At the DFT (PBEsol) level, Cs2KVI6 in Fm-3m shows a spin polarisation near the Fermi level of 100 % and a largest atomic spin magnetic moment of 1.905 μ_B.
According to PET-OMAD-S (machine-learned potential), orthorhombic Au₂SiS₂Se in Imm2 has a minimum optical phonon frequency ω_min at the Γ point (imaginary modes negative) of 21.83 1/cm.
At the PET-OMat-S (machine-learned potential) level, tetragonal NbRhPtPd in P4mm shows a ΔHf of -0.3 eV atom⁻¹.
According to rev-vdW-DF2, orthorhombic POCl₃ in Pmn2₁ has a calculated VBM–CBM gap of 4.4 eV.
According to hybrid DFT (HSE06), BaCa3Au6Cu2 in R3m has an average DOS within approximately ±0.4 eV of the Fermi level of 0.426 states/eV per atom.
According to HSE06+D3, orthorhombic CS₂ in Pnma (pressurized to 1 GPa) has a volume per atom of 25 Å³ per atom.
According to hybrid DFT (HSE06), rhombohedral AgInS₂ in R3̄m (pressurized to 16 GPa) has a calculated VBM–CBM gap of 0.7 eV. When AgInS2 (chalcopyrite, I-42d) at ambient pressure is measured, the band gap is 1.9 eV.
At the PET-OMat-S (machine-learned potential) level, orthorhombic AgAlSTe in I2₁2₁2₁ shows a minimum optical phonon frequency ω_min at the Γ point (imaginary modes negative) of 18.51 1/cm.